Calculations on the rutile ZnF₂ (110) surface (6.7-Å-thick slab) with PBEsol yield an electron affinity of 5.1 eV.
With revPBE+D3(BJ), we obtain for AlIn₂Ga₃P₆ (space group Cm) a formation energy of -0.3 eV per atom.